Computed values

Formula	Symmetry	Functional	Visible transmittance T_vis at a film thickness of 10 nm [%]
SrRh2H7	No. 65	r²SCAN	45
YRhC2	Amm2	r²SCAN	40
AgPdSe4	P2/m	r²SCAN	28
PdAlO2	No. 166	r²SCAN	62
Sr3Pt2Si2	Immm	r²SCAN	36
PtVS2	R-3m	r²SCAN	28
SrSeBr	No. 64	r²SCAN+rVV10	80
LaSi3	No. 63	r²SCAN	25
Ca2RhIrN2	No. 47	r²SCAN	51
SrPtSb	P-6m2	r²SCAN+rVV10	49
SrSnN	P4/nmm	r²SCAN	58
SrPtAs	No. 194	r²SCAN	50
NaRe2O2Cl6	Immm	r²SCAN+rVV10	77
CaIrN	P42/mmc	r²SCAN	47
YGe3	No. 63	r²SCAN	22
Mg2BiSe	R-3m	r²SCAN	45
BaIrN	No. 131	r²SCAN	49
Mg2Pt2Al	No. 71	r²SCAN	45
CaLaN4	C2	r²SCAN	75
Sr2NiBiN	P4/mmm	r²SCAN	46
BaPd3Sn2	P6/mmm	r²SCAN	33
SrPt3Si2	P63/mmc	r²SCAN	32
SrCuAs2	No. 139	r²SCAN	58
Ca3Au2Pb3	No. 189	r²SCAN	41